{"compound": "Mo", "space_group": "No. 229", "system": "Ce substitutional, 1 out of 32", "method": "DFT-HSE06", "remark": "doubtful: it includes the strain energy of another functional's geometry", "substitution energy E_sub [eV]": 1.68}
{"compound": "Ba₂AgO₄", "space_group": "No. 139", "system": "(001) surface plane, t_film = 12.9 Å", "method": "DFT (LDA)", "calculated band gap [eV]": 0.00}
{"compound": "Ti₃WCo₂", "space_group": "No. 123", "system": "(101) surface plane, t_film = 11.5 Å", "method": "DFT-r2SCAN", "surface formation energy [J m-2]": 2.82}
{"compound": "CaAg₂GeS₄", "space_group": "No. 23", "method": "vdW-DF-C09", "remark": "doubtful: it includes the strain energy of another functional's geometry", "enthalpy of formation [eV per atom]": -0.81}